According to DFT (LDA), neutral V_Ti (next to 12 Co and 4 Ti) in Co8NbTi3 (space group P-4m2) (24-atom supercell) has an electronic density of states near the Fermi level (within about 0.4 eV) of 1.406 states/eV per atom.